Calculated properties

4H-SiC, H_i-v_Si, at the h site of Si, total magnetic moment 2 μ_B for q = -1 and 1 μ_B for q = -2, metastable configuration for q = -2 | HISS (remark: the spin is unsure; the carrier changes its orbital on the way; such barriers missed their lab check, and real ones can be far lower) | Marcus electron-capture barrier, q = -1 0.24 eV